[DFT-LDA] Li6PCl3 [P3m1]: absorption length at 30.4 nm (TDDFT) = 642.3 nm, absorption length at 58.4 nm (TDDFT) = 22.1 nm, TD-DFT reflectivity R at λ = 30.4 nm = 0.10 %, TD-DFT reflectivity R at λ = 58.4 nm = 3.4 %, absorption length ratio L_abs(30.4 nm)/L_abs(58.4 nm) = 29.1
[DFT-LDA] Li4P2S6 (lithium hexathiohypodiphosphate) [P-31m, No. 162]: absorption length at 30.4 nm (TDDFT) = 369.0 nm, absorption length at 58.4 nm (TDDFT) = 19.9 nm, TD-DFT reflectivity R at λ = 30.4 nm = 0.21 %, TD-DFT reflectivity R at λ = 58.4 nm = 9.1 %, absorption length ratio L_abs(30.4 nm)/L_abs(58.4 nm) = 18.5
[r2SCAN meta-GGA] LiRaBr3 [Pm-3m]: absorption length at 30.4 nm (TDDFT) = 78.0 nm, absorption length at 58.4 nm (TDDFT) = 9.6 nm, TD-DFT reflectivity R at λ = 30.4 nm = 0.40 %, TD-DFT reflectivity R at λ = 58.4 nm = 13.0 %, absorption length ratio L_abs(30.4 nm)/L_abs(58.4 nm) = 8.2
[DFT-LDA] Al3AsS6 [R3, No. 146]: absorption length at 30.4 nm (TDDFT) = 269.5 nm, absorption length at 58.4 nm (TDDFT) = 25.1 nm, TD-DFT reflectivity R at λ = 30.4 nm = 0.18 %, TD-DFT reflectivity R at λ = 58.4 nm = 6.5 %, absorption length ratio L_abs(30.4 nm)/L_abs(58.4 nm) = 10.7
[DFT-LDA] AlBS4 [C2/m, No. 12]: absorption length at 30.4 nm (TDDFT) = 215.0 nm, absorption length at 58.4 nm (TDDFT) = 12.8 nm, TD-DFT reflectivity R at λ = 30.4 nm = 0.40 %, TD-DFT reflectivity R at λ = 58.4 nm = 20.5 %, absorption length ratio L_abs(30.4 nm)/L_abs(58.4 nm) = 16.8
[DFT-LDA] Cs2MnCl6 [Fm-3m, No. 225]: absorption length at 30.4 nm (TDDFT) = 142.0 nm, absorption length at 58.4 nm (TDDFT) = 9.5 nm, TD-DFT reflectivity R at λ = 30.4 nm = 0.41 %, TD-DFT reflectivity R at λ = 58.4 nm = 12.6 %, absorption length ratio L_abs(30.4 nm)/L_abs(58.4 nm) = 15.0
[DFT-LDA] Li2MgCl4 [Cmmm]: absorption length at 30.4 nm (TDDFT) = 428.1 nm, absorption length at 58.4 nm (TDDFT) = 11.7 nm, TD-DFT reflectivity R at λ = 30.4 nm = 0.24 %, TD-DFT reflectivity R at λ = 58.4 nm = 8.8 %, absorption length ratio L_abs(30.4 nm)/L_abs(58.4 nm) = 36.6
[DFT-LDA] GeS2 (germanium(IV) sulfide) [I-42d, No. 122]: absorption length at 30.4 nm (TDDFT) = 145.5 nm, absorption length at 58.4 nm (TDDFT) = 23.4 nm, TD-DFT reflectivity R at λ = 30.4 nm = 0.18 %, TD-DFT reflectivity R at λ = 58.4 nm = 7.6 %, absorption length ratio L_abs(30.4 nm)/L_abs(58.4 nm) = 6.2
[DFT-LDA] UReB4 [Cmmm]: absorption length at 30.4 nm (TDDFT) = 25.7 nm, absorption length at 58.4 nm (TDDFT) = 7.2 nm, TD-DFT reflectivity R at λ = 30.4 nm = 1.62 %, TD-DFT reflectivity R at λ = 58.4 nm = 22.7 %
[DFT-LDA] Rb2WCl6 [I4/mmm, No. 139]: absorption length at 30.4 nm (TDDFT) = 50.1 nm, absorption length at 58.4 nm (TDDFT) = 8.1 nm, TD-DFT reflectivity R at λ = 30.4 nm = 0.35 %, TD-DFT reflectivity R at λ = 58.4 nm = 12.3 %, absorption length ratio L_abs(30.4 nm)/L_abs(58.4 nm) = 6.2
[DFT-LDA] TaMoB2 [Amm2, No. 38]: absorption length at 30.4 nm (TDDFT) = 8.9 nm, absorption length at 58.4 nm (TDDFT) = 6.4 nm, TD-DFT reflectivity R at λ = 30.4 nm = 1.96 %, TD-DFT reflectivity R at λ = 58.4 nm = 39.3 %
[DFT-LDA] LiHCl2 [Pnnm, No. 58]: absorption length at 30.4 nm (TDDFT) = 333.8 nm, absorption length at 58.4 nm (TDDFT) = 11.9 nm, TD-DFT reflectivity R at λ = 30.4 nm = 0.29 %, TD-DFT reflectivity R at λ = 58.4 nm = 9.1 %, absorption length ratio L_abs(30.4 nm)/L_abs(58.4 nm) = 28.1